## MgO₁₀V₄ in Pm
r²SCAN+U results
shear modulus G: 45.7 GPa
Young's modulus: 117 GPa
ν: 0.28
ρ: 3.66 g/cc
bulk modulus under hydrostatic loading: 75.2 GPa
elastic anisotropy (universal index): 1.5

## GeLa₈S₄Se₃ in R-3m
r²SCAN+rVV10 results
shear modulus G: 42.1 GPa
Young's modulus: 107 GPa
ν: 0.27
ρ: 5.95 g/cc
bulk modulus under hydrostatic loading: 78.0 GPa
elastic anisotropy (universal index): 1.9

## BaCaSr₆ in Pm-3
r²SCAN results
shear modulus G: 6.5 GPa
Young's modulus: 16.3 GPa
ν: 0.26
ρ: 2.60 g/cc
bulk modulus under hydrostatic loading: 11.3 GPa
elastic anisotropy (universal index): 3.0

## PdTi₈Zn₃ in P4/mmm
r²SCAN results
shear modulus G: 58.6 GPa
Young's modulus: 153 GPa
ν: 0.30
ρ: 5.91 g/cc
bulk modulus under hydrostatic loading: 128 GPa
elastic anisotropy (universal index): 3.1